Calculated properties

AlAs (#216), stretched equally in all directions within (110), thickness unconstrained by DFT (r2SCAN) => lowest Christoffel eigenvalue ρv² over all propagation directions (14% biaxial strain) 12.6 GPa
alpha-Al2O3 (#167), defect pair of a fluorine substitutional on oxygen and a hydrogen interstitial (F_O–H_i), total magnetization (μB): 1 for q = -1, 0 for q = -2, metastable minimum for q = -1 by DFT (r2SCAN) (remark: one charge is never the lowest (negative U); it has rearranged away from the named sites; such energies were too low in their lab check) => Franck-Condon photoionization energy for electron release from charge -2 2.84 eV, vertical optical emission energy, defect to valence band, charge -2 before capture 4.31 eV
initially bare cubic TaN(100), after replacing 7.8 N per nm² by 3 F each, removal of one surface atom as Ta(g), 0.77 nm² cell by r2SCAN+rVV10 (remark: not checked against measurements; a rebuilt layer, which a real surface needn't reach; an upper bound; r2SCAN+rVV10's magnetism here may be an artefact; the slab may be too thin; the starting surface has a lower form) => energy required for removal at the least strongly held site found, any ligands being taken from the surface 10.70 eV
GeAsSe (#52), boron substitutional on selenium (BSe) by r2SCAN+rVV10 with HSE06 band edges (remark: a charge may not be stable) => charge-state transition level (+1/0) referenced to the VBM 1.02 eV, charge-state transition level (+1/0) under the CBM 1.24 eV
otherwise adsorbate-free AlN(10-10), reaction C2H5* + H* → C2H6(g) (recombinative desorption) at two top atoms that face each other across a trough (Al-C2H5 and N-H), lateral cell size 1.23 nm² by r2SCAN+rVV10 => μ_after − μ_before for the surface in this step (per cell, outward component, without any gaseous product) 0.07 e Å
gas-phase oxidative addition WCp2 + N2H4 → W(NH2)2Cp2 by PW6B95-D3(BJ) on a saddle from the learned potential OrbMol-v2 (remark: not checked against measurements; DFT didn't confirm this saddle; strong spin-orbit coupling is left out) => electronic energy change from the separated reactants to the transition structure on the singlet potential energy surface 147.5 kJ mol⁻¹, electronic energy of the transition state with respect to the separated reactants, triplet pathway 170.5 kJ mol⁻¹
amorphous oxide of In and Zn in the atomic ratio 1:3, O atom (bonded to 1 In and 3 Zn; 3.52 Å from the defect) at an O vacancy with one H 3.5 Å away (charge -1; as H on metal; the missing O was bonded to 1 In and 3 Zn; the metals nearest to the vacant site are Zn at 1.5 Å, Zn at 2.0 Å, Zn at 2.1 Å, In at 2.1 Å and In at 3.5 Å) by HSE06 on r2SCAN geometries (remark: such values missed their lab check; a learned potential made the glass; it may ionize in a larger cell; metals trap two of the electrons, and in HSE06 such forms are almost never as stable as charge +1) => ¹⁷O quadrupole coupling constant (C_Q) -1.38 MHz
Si(100)-(2×1):Br with one Br on each dimer atom, etch step (*Si)2SiBr2 + Br(g) → (*Si)SiBr3 + *Si• (Br• breaking the Si-Si back bond; once the site has reacted with 1 Br2), A = 1.18 nm² per surface cell by HSE06-D3(BJ)//r2SCAN+rVV10 (remark: this method missed its lab check on barriers; includes the strain of a crowded layer; its electronic state is in doubt; one ligand starts as a bridge to another atom; other bonds change too; semilocal DFT tends to lower or remove radicals' barriers) => Eb,rev 1.66 eV